Within GGA-PBEsol, AgAu₃Pd₂ (C2/m) is found to have a volume per atom of 16.0 Å³ per atom. Within GGA-PBEsol, the (0001) face of In₂S₃ (R3̄c) (11.7-Å-thick slab) is found to have a calculated minimum direct energy gap of 0.877 eV. When bulk In2S3 (β, tetragonal, spinel type, I41/amd) is measured, the smallest direct gap is 2.03 eV. Within GGA-PBEsol, Hg₂AgAu (Pmm2) (ε_biaxial = -1.5%, strain plane (001) in the ordered-cell basis) is found to have a D(E) averaged from about 0.4 eV below to about 0.4 eV above E_F of 0.302 states/eV per atom. Within DFT-LDA, Ni₂CoTiSi₂ (Pmc2₁) is found to have a lattice constant a of 3.468 angstrom, a cell length b of 6.846 angstrom, a unit-cell parameter c of 5.884 angstrom, a mass density of 6.666 g/cm^3, a mean nearest-neighbour (NN) spacing of 2.267 angstrom and a minimum nearest-neighbour distance of 2.149 angstrom. Within GGA-PBEsol, ZrGeSi₄N₈ (C2/m) (remark: doubtful: the cell and its end members may not have kept one structure) is found to have a ΔE_mix vs. Imma GeSi₂N₄ and Imma ZrSi₂N₄ of 35.11 meV/atom. Within GGA-PBEsol, WGeSi (Cmcm) is found to have a D(E) averaged from about 0.2 eV below to about 0.2 eV above E_F of 0.169 states/eV per atom. The (11-20) surface of In5P3As2 (R3m) (8.4 Å film) was studied in GGA-PBEsol, where its CBM depth below vacuum equals 4.01 eV. Within GGA-PBE, ordered Si₀.₅Ge₀.₅ (Pm) is found to have a calculated widest band gap in the vicinity of the Fermi level of 0.350 eV and a calculated ε(lowest unoccupied) − ε(highest occupied) of 0.350 eV. In experiments on Si0.5Ge0.5 (alloy, amorphous), the optical gap is 1.43 eV (film, hydrogenated a-Si,Ge:H, about 50 at.% Ge, magnetron sputtered, Tauc plot). Within DFT-LDA, GaB3Sb4 (P-43m) (remark: doubtful: the k-mesh, or the interpolation on it, may be too coarse) is found to have a Vickers hardness predicted by an empirical model of 8.581 GPa, a polycrystalline longitudinal elastic wave velocity v_l of 5.195 km/s, a transverse wave speed c_T in a polycrystalline solid of 3.036 km/s and an elastic Debye temperature θ_D of 370.3 K. TiHf₂Se₆ (R3̄) was studied in PET-OMat-S (machine-learned potential) (remark: doubtful: it includes the strain energy of another functional's geometry), where its ΔH_f equals -1.23 eV atom⁻¹. Within rVV10, a Cu-for-Sn substitution in Pb₃SnO₄ (I4mm) (site fraction 1/4) is found to have a net spin magnetisation per cell of 1 Bohr magnetons and a maximum local spin moment of 0.540 Bohr magnetons. A 2D form of BiSb₅Se₃Te₆ (Cm) (2-layer slab) was studied in r²SCAN (remark: doubtful), where its CBM depth below vacuum equals 4.37 eV. MoGeSi (I4mm) was studied in GGA-PBE, where its ΔH_f equals -0.29 eV atom⁻¹. Within PET-OMat-S (machine-learned potential), In₄N₃Cl₃ (Cm) is found to have a compression modulus of 32 GPa. RbCsGeF₆ (F4̄3m) was studied in SevenNet-0 (machine-learned potential), where its transverse wave speed c_T in a polycrystalline solid equals 1.252 km/s and its elastic Debye temperature θ_D equals 153.4 K. A Bi-for-Si substitution (next to 4 Hf and 4 Si) in HfSi₂ (C2/c) (site fraction 1/20) was studied in GGA-PBEsol, where its D(E) averaged from about 0.4 eV below to about 0.4 eV above E_F equals 0.300 states/eV per atom.